## quartz (SiO₂) (No. 154), complex of a S dopant on an O site and a F dopant on an O site, N↑ − N↓ equivalent to 1 μB at q = 0 and 0 μB at q = -1, higher-lying local minimum at q = -1
HSE results
remark: one charge is never the lowest (negative U); one vibration describes it poorly; such values missed their lab check
Huang–Rhys factor for lattice relaxation after the charge-state change -1 → 0, evaluated in charge state 0: 120
energy of the effective phonon mode at charge 0, 1D configuration coordinate for the 0/-1 transition: 20 meV
Huang–Rhys factor for lattice relaxation after the charge-state change 0 → -1, evaluated in charge state -1: 56
energy of the effective phonon mode at charge -1, 1D configuration coordinate for the 0/-1 transition: 26 meV
full width at half maximum of the emission band at 0 K for hole capture at charge -1: 0.63 eV